Calculated properties

crystal; symmetry; case; theory; remark; highest zone-center phonon frequency [cm-1]
Ti₃N; No. 167; -; DFT-PBEsol; without LO-TO splitting; 598
Mg₄RhAu; No. 123; -; HSE12s; without LO-TO splitting; 347
Ba₂AgAu₄Bi₃; No. 115; -; PET-OMAD-S (machine-learned potential); without LO-TO splitting; 129
Pd₈Te; No. 139; -1% uniaxial strain along [001]; DFT (r2SCAN); without LO-TO splitting; 184